First-principles data

Task: estimate the HSE06 ΔSCF on r2SCAN+rVV10 geometries result for a C atom (in a molecule with no bond to the surface; bonded to H, 2 C and Mo; one of 12 alike) of intact adsorbed Mo(C6H6)2 on amorphous SiO$_{2}$ with 4.1 OH groups/nm² (at a coverage of 0.69/nm²) (remark: its lab check passed, but had no case like this; one small patch, and a learned potential made the glass; the surface is metastable, as it has a lower form).
Answer: carbon 1s ionisation energy referred to the adsorbate-free surface's vacuum level after calibration against a single measured line 290.11 eV

Q: What does r²SCAN give for an O atom (bonded to 3 In and 1 Zn; 3.45 Å from the defect) at interstitial H (charge +1; as a hydroxyl; nearest metals In at 2.5 Å, In at 2.7 Å, In at 2.7 Å, Ga at 2.7 Å and Ga at 2.8 Å) in amorphous form of InGaZnO$_{4}$ (remark: such values missed their lab check; a learned potential made the glass)?
A: The C_Q(¹⁷O) is -3.03 MHz and the EFG tensor asymmetry is 0.82.